{"compound": "intermetallic CoPt₃Ni₄", "space_group": "P4/mmm", "method": "MACE-MPA-0 (machine-learned potential)", "remark": "without LO-TO splitting", "highest zone-center phonon [cm⁻¹]": 235}
{"compound": "PdPtF₆ (palladium platinum fluoride)", "space_group": "R3̄", "method": "PET-MAD-S 1.6 (machine-learned potential)", "remark": "without LO-TO splitting", "highest zone-center phonon [cm⁻¹]": 534}
{"compound": "GaAl₂P₃ (gallium aluminum phosphide)", "space_group": "I4̄m2", "system": "biaxial ε_∥ = -2%, (001) plane", "method": "r2SCAN", "remark": "without LO-TO splitting", "highest zone-center phonon [cm⁻¹]": 476}
{"compound": "ZnSiN2", "space_group": "I-42d", "system": "+3% biaxial strain in the (110) plane, other dimensions held", "method": "HSE06", "remark": "without LO-TO splitting", "highest zone-center phonon [cm⁻¹]": 851}
{"compound": "CdPSe₃", "space_group": "R3̄", "method": "MACE-MPA-0+D3(BJ) (machine-learned potential)", "remark": "without LO-TO splitting", "highest zone-center phonon [cm⁻¹]": 458}
{"compound": "In₅GaAsPSb₄", "space_group": "Cm", "method": "PET-MAD-S 1.6 (machine-learned potential)", "remark": "without LO-TO splitting", "highest zone-center phonon [cm⁻¹]": 291}
{"compound": "RbKAuAs (rubidium potassium gold arsenide)", "space_group": "P2₁/m", "system": "biaxial ε_∥ = -1.5%, (010) plane", "method": "PBEsol", "remark": "without LO-TO splitting", "highest zone-center phonon [cm⁻¹]": 214}
{"compound": "intermetallic Mo₂Ag₂Cu", "space_group": "I4mm", "system": "+0.8% uniaxial strain parallel to [001]", "method": "MACE-MPA-0 (machine-learned potential)", "remark": "without LO-TO splitting", "highest zone-center phonon [cm⁻¹]": 191}